Relaxed structures from a DFT study of interstitial H near the interface of SiO2 on the polar faces of GaN

They can include metastable forms and reference structures, such as a clean host or a free molecule. Learned potentials proposed many of the starting structures, and made any amorphous part.

A periodic cell (Ga158H13N150O146Si66, net moment 1 μB), relaxed in HSE06:
533
Lattice="11.0371 11.4701 0 -11.9201 11.4701 0 0.483 -0.349 25.1699" pbc="T T T"
N -9.173 8.861 0.444
N 2.306 8.859 0.446
N -3.02 7.218 0.514
N -3.461 18.69 0.504
N -6.886 11.127 0.617
N 4.593 11.126 0.618
N -2.098 4.197 0.708
N 3.223 5.743 0.721
N 0.119 6.492 0.726
N -6.068 8.023 0.698
N 5.412 8.022 0.698
N -2.539 15.665 0.696
N -5.678 16.36 0.741
N 2.782 17.214 0.721
N -0.321 17.963 0.715
N -0.769 9.576 0.833
N 0.574 14.945 0.845
N 5.806 16.362 0.752
N -1.208 21.054 0.82
N -1.168 1.202 0.914
N 1.008 3.48 0.857
N -3.76 10.364 0.857
N 7.719 10.363 0.855
N -10.029 11.944 0.853
N 1.449 11.94 0.855
N -1.609 12.672 0.913
N -4.724 13.408 0.907
N 6.755 13.407 0.909
N -7.811 14.201 0.972
N 3.67 14.2 0.973
Ga -7.406 9.36 1.226
Ga 4.074 9.359 1.226
Ga -3.911 16.914 1.25
Ga -1.663 19.224 1.24
Ga -3.467 5.446 1.268
Ga 1.881 7.073 1.27
Ga -1.225 7.748 1.26
Ga -4.281 8.558 1.331
Ga 7.199 8.556 1.331
Ga -10.448 10.102 1.319
Ga 1.03 10.099 1.321
Ga -0.794 16.217 1.348
Ga 1.439 18.544 1.267
Ga -2.503 2.446 1.443
Ga 2.762 4.006 1.44
Ga -0.357 4.752 1.368
Ga 4.996 6.212 1.374
Ga -5.163 11.596 1.395
Ga 6.316 11.595 1.395
Ga -8.202 12.365 1.362
Ga 3.276 12.363 1.362
Ga -2.944 13.918 1.442
Ga 2.323 15.475 1.438
Ga 4.555 17.683 1.376
Ga 0.562 1.714 1.503
Ga -2.024 10.902 1.498
Ga 9.454 10.901 1.497
Ga 0.122 13.184 1.502
Ga -6.043 14.668 1.528
Ga 5.437 14.667 1.531
N -1.231 7.785 3.248
N -7.39 9.326 3.225
N 4.09 9.326 3.225
N -3.884 16.97 3.232
N -1.666 19.276 3.22
N -0.335 4.733 3.324
N -3.423 5.506 3.258
N -6.495 6.265 3.316
N 4.979 6.266 3.314
N 1.895 7.056 3.252
N -4.292 8.545 3.283
N 7.189 8.543 3.283
N -10.456 10.082 3.281
N 1.02 10.077 3.283
N -8.244 12.369 3.338
N 3.235 12.368 3.339
N -0.759 16.187 3.299
N 1.453 18.526 3.251
N 0.58 1.687 3.422
N -2.53 2.449 3.394
N 2.763 3.987 3.372
N -2.063 10.855 3.421
N 9.414 10.858 3.42
N -5.171 11.6 3.352
N 6.308 11.599 3.353
N 0.14 13.152 3.422
N -2.97 13.921 3.393
N -6.058 14.669 3.44
N 5.425 14.67 3.443
N 2.327 15.456 3.371
Ga 3.211 5.78 3.949
Ga 0.117 6.532 3.905
Ga -2.975 7.27 3.938
Ga -6.068 8.058 3.924
Ga 5.412 8.057 3.924
Ga -9.134 8.824 3.931
Ga 2.346 8.823 3.932
Ga -0.739 9.549 3.947
Ga 2.771 17.25 3.948
Ga -0.331 17.999 3.893
Ga -3.408 18.732 3.929
Ga -1.178 21.025 3.942
Ga -1.193 1.181 4.025
Ga 0.996 3.483 3.998
Ga -2.107 4.251 3.965
Ga -5.166 5.007 3.981
Ga -3.845 10.324 3.972
Ga 7.634 10.322 3.973
Ga -6.937 11.087 3.963
Ga 4.542 11.086 3.963
Ga -10.011 11.856 3.966
Ga 1.468 11.852 3.967
Ga -1.634 12.651 4.025
Ga -4.731 13.382 4.011
Ga 6.747 13.379 4.012
Ga -7.841 14.158 4.004
Ga 3.641 14.158 4.004
Ga 0.561 14.948 3.994
Ga -2.545 15.73 3.956
Ga -5.613 16.475 3.976
H -2.099 17.501 4.846
N 0.995 3.466 5.928
N -2.11 4.25 5.915
N -5.175 5.007 5.927
N 3.225 5.767 5.895
N 0.124 6.526 5.877
N -2.975 7.28 5.901
N -6.055 8.054 5.896
N 5.418 8.056 5.897
N -9.128 8.834 5.893
N 2.346 8.832 5.893
N -0.733 9.558 5.9
N -3.846 10.325 5.927
N 7.631 10.331 5.928
N -6.936 11.093 5.926
N 4.542 11.093 5.927
N -10.028 11.855 5.919
N 1.451 11.854 5.92
N -4.751 13.387 5.946
N 6.73 13.391 5.947
N 0.554 14.935 5.926
N -2.556 15.702 5.931
N -5.619 16.477 5.925
N 2.789 17.237 5.894
N -0.301 18.001 5.892
N -3.432 18.766 5.919
N -1.175 21.031 5.897
N -1.635 12.633 5.971
N 9.842 12.638 5.971
N -7.846 14.168 5.953
N 3.634 14.168 5.954
Ga -0.333 4.735 6.529
Ga 1.903 7.041 6.503
Ga -1.21 7.793 6.535
Ga -2.066 10.819 6.543
Ga 9.412 10.823 6.543
Ga -2.987 13.91 6.542
Ga 8.496 13.927 6.536
Ga -0.771 16.2 6.537
Ga 1.477 18.516 6.509
Ga -1.652 19.271 6.544
Ga 0.593 1.676 6.564
Ga 2.748 3.998 6.554
Ga -3.427 5.513 6.59
Ga 4.98 6.276 6.569
Ga -4.292 8.549 6.568
Ga 7.172 8.563 6.577
Ga -7.367 9.315 6.572
Ga 4.106 9.315 6.572
Ga 1.012 10.084 6.572
Ga -5.168 11.6 6.566
Ga 6.31 11.606 6.566
Ga -8.272 12.367 6.554
Ga 3.207 12.367 6.554
Ga 0.151 13.145 6.564
Ga -6.065 14.691 6.553
Ga 5.414 14.692 6.554
Ga 2.307 15.469 6.554
Ga -3.875 16.982 6.598
Ga 4.543 17.745 6.57
Ga 0.572 21.554 6.572
N 1.925 7.045 8.431
N 1.488 18.516 8.436
N 0.605 1.668 8.52
N 2.716 4.01 8.494
N -0.34 4.715 8.472
N 4.986 6.272 8.533
N -1.218 7.797 8.489
N -4.283 8.556 8.533
N 7.192 8.56 8.54
N -7.353 9.314 8.547
N 4.123 9.315 8.548
N 1.013 10.091 8.548
N -2.046 10.808 8.493
N 9.432 10.809 8.493
N -5.158 11.607 8.522
N 6.32 11.609 8.522
N -8.279 12.371 8.505
N 3.199 12.371 8.505
N 0.164 13.138 8.521
N -3.002 13.92 8.468
N 8.478 13.924 8.463
N -6.078 14.699 8.5
N 5.4 14.7 8.501
N 2.274 15.481 8.495
N -0.781 16.184 8.477
N 4.546 17.742 8.533
N -1.66 19.269 8.495
N 0.572 21.561 8.548
N -3.449 5.509 8.554
N -3.892 16.979 8.559
Ga 0.156 6.519 8.997
Ga -1.653 12.64 9.011
Ga 9.825 12.643 9.008
Ga -0.283 17.99 8.998
Ga -2.109 4.221 9.124
Ga 2.329 8.795 9.137
Ga -6.935 11.132 9.12
Ga 4.544 11.132 9.12
Ga -4.76 13.417 9.127
Ga 6.72 13.419 9.125
Ga -7.873 14.198 9.057
Ga 3.606 14.198 9.057
Ga -2.551 15.689 9.126
Ga 1.89 20.267 9.14
Ga 0.973 3.459 9.18
Ga 3.211 5.772 9.172
Ga -2.969 7.283 9.195
Ga -6.019 8.024 9.202
Ga 5.456 8.024 9.205
Ga -0.733 9.542 9.203
Ga -3.807 10.34 9.162
Ga 7.671 10.343 9.165
Ga -10.015 11.865 9.222
Ga 1.464 11.864 9.223
Ga 0.533 14.928 9.184
Ga -5.66 16.454 9.239
Ga 5.821 16.455 9.237
Ga 2.773 17.241 9.175
Ga -3.413 18.755 9.196
Ga -1.174 21.015 9.206
N 0.218 6.519 10.862
N -1.688 12.653 10.886
N 9.79 12.653 10.884
N -7.935 14.228 10.94
N 3.543 14.228 10.941
N -0.222 17.99 10.863
N -2.125 4.206 11.062
N 3.224 5.765 11.096
N 2.371 8.8 11.085
N -3.739 10.368 11.109
N 7.74 10.37 11.112
N -6.947 11.15 11.102
N 4.532 11.15 11.102
N -4.798 13.426 11.074
N 6.681 13.426 11.073
N -2.567 15.675 11.063
N 2.784 17.235 11.098
N 1.93 20.271 11.087
N 0.894 3.429 11.202
N -2.972 7.27 11.172
N -5.996 8.051 11.221
N 5.481 8.051 11.223
N -0.689 9.485 11.243
N 0.453 14.898 11.204
N -3.414 18.741 11.174
N -1.13 20.956 11.245
N -9.993 11.876 11.279
N 1.486 11.875 11.279
N -5.707 16.425 11.252
N 5.773 16.426 11.25
Ga -7.352 9.34 11.463
Ga 4.125 9.341 11.463
Ga -0.379 4.842 11.598
Ga -0.82 16.312 11.598
Ga 0.433 1.574 11.69
Ga -1.133 7.595 11.661
Ga -1.941 10.907 11.669
Ga 9.537 10.909 11.67
Ga -5.123 11.63 11.69
Ga 6.355 11.631 11.692
Ga -8.176 12.517 11.726
Ga 3.303 12.518 11.726
Ga -0.009 13.042 11.693
Ga -3 13.884 11.654
Ga 8.478 13.884 11.653
Ga -6.204 14.588 11.718
Ga 5.275 14.589 11.716
Ga -1.575 19.066 11.661
Ga 2.713 3.998 11.78
Ga -3.461 5.449 11.765
Ga 1.89 6.999 11.774
Ga 2.272 15.467 11.783
Ga -3.903 16.919 11.766
Ga 1.45 18.47 11.776
Ga -4.21 8.621 11.878
Ga 7.267 8.622 11.88
Ga 1.094 10.033 11.916
Ga 0.653 21.504 11.917
Ga 4.909 6.267 11.956
Ga 4.469 17.737 11.956
O -0.855 6.041 13.05
O -1.297 17.511 13.05
O -0.96 11.803 13.171
O 10.516 11.803 13.171
O -7.048 13.526 13.201
O 4.434 13.526 13.2
H 2.721 3.93 13.309
H 1.669 6.939 13.288
H 2.28 15.399 13.312
H 1.228 18.409 13.289
O -5.273 11.32 13.432
O 6.202 11.319 13.433
O -2.969 13.467 13.417
O 8.506 13.466 13.416
O -3.294 5.306 13.554
O -3.735 16.773 13.555
O -4.08 8.955 13.668
O 7.395 8.954 13.67
O -9.998 9.767 13.661
O 1.48 9.768 13.66
O 4.782 6.382 13.78
O 4.342 17.852 13.781
Si -1.876 5.577 14.24
Si -2.092 12.403 14.239
Si 9.384 12.403 14.238
Si -2.318 17.046 14.24
Si -4.405 10.371 14.389
Si 7.071 10.371 14.39
O -2.978 11.129 14.728
O 8.498 11.129 14.728
Si -6.972 13.892 14.806
Si 4.508 13.893 14.805
O 3.147 8.066 14.925
Si -9.098 9.486 14.95
O -5.869 15.098 14.883
O 5.611 15.099 14.884
O 2.707 19.535 14.926
O -1.339 4.251 14.964
Si 2.379 9.486 14.951
O -7.931 10.623 14.971
O 3.546 10.624 14.975
O -1.779 15.722 14.965
Si 3.922 6.663 15.117
Si 3.482 18.133 15.118
O 2.81 5.476 15.31
O -1.863 6.821 15.276
O -8.42 14.38 15.33
O 3.059 14.38 15.326
O 2.371 16.946 15.314
O -2.307 18.291 15.274
O -0.897 1.68 15.453
O -1.335 13.151 15.453
O 0.974 3.497 15.682
O -5.369 10.251 15.699
O 6.107 10.252 15.701
O -6.508 12.663 15.732
O 4.971 12.664 15.733
O 0.534 14.969 15.686
Si -0.591 3.201 15.931
Si 2.484 4.019 15.926
Si -1.032 14.672 15.932
Si 2.045 15.488 15.927
O -4.109 5.825 16.036
Si -6.738 11.074 15.975
Si 4.738 11.076 15.978
O -4.554 17.297 16.034
Si -5.148 15.773 16.17
Si 6.332 15.771 16.171
O 1.518 9.562 16.301
O 1.079 21.033 16.301
Si -2.963 6.929 16.442
Si -3.407 18.4 16.44
O -6.696 6.763 16.532
O 4.78 6.763 16.531
O -3.295 8.504 16.669
O 8.183 8.505 16.668
O -4.021 14.756 16.709
O 7.458 14.754 16.71
O -0.989 9.855 16.86
O -1.429 21.325 16.857
O -6.298 15.9 17.307
O 5.183 15.9 17.308
O -1.134 3.336 17.468
O 2.614 4.117 17.509
Si -2.465 9.635 17.496
Si 0.483 9.579 17.51
Si 9.015 9.636 17.493
O -7.226 10.796 17.49
O 4.25 10.8 17.493
O -1.577 14.806 17.468
O 2.18 15.581 17.511
Si 0.042 21.05 17.508
O -3.375 10.958 17.688
O 8.105 10.959 17.686
Si 5.267 5.922 17.852
O -2.366 6.45 17.865
Si 4.828 17.392 17.853
O -2.81 17.92 17.863
Si -2.661 3.19 18.049
Si -3.104 14.662 18.048
O 0.523 8.155 18.302
O 0.083 19.626 18.301
O -10.583 10.784 18.527
O 0.896 10.783 18.53
O -4.878 6.415 18.685
O 6.599 6.415 18.684
O -3.351 13.278 18.823
O 8.13 13.277 18.824
Si 2.744 4.857 18.918
O 4.06 5.809 18.913
Si 2.305 16.326 18.917
O 3.62 17.278 18.914
O -2.104 9.19 19.015
O 9.377 9.191 19.013
Si -7.037 11.278 19.022
Si 4.442 11.279 19.026
Si -3.91 11.776 18.995
Si 7.57 11.775 18.995
O -3.121 4.348 19.094
Si -3.346 5.955 19.06
O -3.564 15.82 19.094
Si -3.789 17.426 19.058
O 1.457 5.791 19.212
O -5.497 11.73 19.16
O 5.983 11.729 19.159
O 1.017 17.26 19.205
O -7.926 12.612 19.273
O 3.555 12.613 19.283
Si 0.987 7.29 19.595
Si 0.548 18.758 19.591
O 2.906 3.64 19.946
O 2.464 15.111 19.949
O -7.453 10.035 20.002
O 4.028 10.034 20.005
Si -10.726 11.319 20.056
Si 0.753 11.319 20.058
O 2.265 8.036 20.238
O 1.825 19.503 20.236
O 1.652 1.385 20.276
O -3.322 11.078 20.34
O 8.156 11.075 20.339
O 1.208 12.857 20.277
Si -8.79 13.555 20.278
Si 2.687 13.555 20.284
Si -2.046 10.098 20.362
Si 9.435 10.099 20.359
O -3.321 18.085 20.447
O -2.879 6.612 20.451
O -0.78 11.089 20.49
O 10.698 11.093 20.485
O -0.252 7.132 20.648
O -0.692 18.597 20.644
Si -8.608 9.361 20.934
Si 2.871 9.363 20.936
O -9.798 10.448 21.042
O 1.684 10.452 21.045
Si -1.715 7.358 21.293
Si -2.154 18.829 21.288
O -2.006 8.943 21.474
O -2.439 20.414 21.471
O -7.955 13.652 21.654
O 3.514 13.654 21.665
O -6.572 11.512 22.353
O 4.911 11.516 22.352
O -8.233 8.92 22.457
O 3.244 8.919 22.46
O -1.831 6.759 22.818
Si -7.091 12.951 22.805
Si 4.387 12.953 22.808
O -2.274 18.23 22.814
O -5.751 8.966 23.426
O 5.723 8.967 23.428
O 4.93 4.498 23.496
O 1.136 7.649 23.525
O 4.494 15.972 23.5
O -0.861 16.08 23.543
O 0.696 19.122 23.52
O -1.687 2.243 23.623
O -3.112 4.422 23.647
O -0.419 4.608 23.552
O 2.336 5.046 23.569
O -5.885 13.721 23.57
O -2.122 13.71 23.612
O 5.592 13.726 23.574
O -3.556 15.884 23.636
O 1.898 16.518 23.563
O 1.121 1.181 23.745
O -4.505 6.572 23.664
O 6.974 6.575 23.659
O 0.682 12.648 23.744
O 4.274 6.923 23.818
O -3.162 8.642 23.841
O 8.314 8.648 23.83
Si 2.306 8.698 23.784
Ga -5.874 10.706 23.794
O -1.57 10.656 23.846
Ga 5.602 10.707 23.794
O 9.905 10.661 23.841
O -4.13 11.227 23.825
O 7.345 11.231 23.829
O 3.833 18.396 23.819
Si 1.865 20.171 23.781
Ga 0.774 5.901 23.936
Si -2.951 7.057 23.944
O -9.804 10.205 23.875
O 1.671 10.201 23.879
Ga 0.335 17.372 23.926
Si -3.395 18.535 23.937
O -8.226 12.525 23.95
O 3.257 12.515 23.955
Si -2.124 15.246 24.043
Ga -5.317 15.48 23.961
Ga 6.165 15.483 23.969
Ga -0.624 0.9 24.109
Si -1.683 3.779 24.054
Si 3.783 5.391 24.095
Si -5.741 7.566 24.1
Si 5.737 7.566 24.099
Ga -1.063 12.367 24.108
Si 3.343 16.864 24.095
Si -3.034 10.172 24.26
Si 8.443 10.176 24.258
Si 1.879 11.749 24.267
Si -9.6 11.754 24.265
H 1.501 3.076 25.006
H -0.342 9.348 24.989
H 1.073 14.532 24.994
H -0.78 20.836 24.977
H -4.269 13.022 25.053
H 7.209 13.021 25.055
H -7.251 13.867 25.128
H 4.234 13.865 25.129
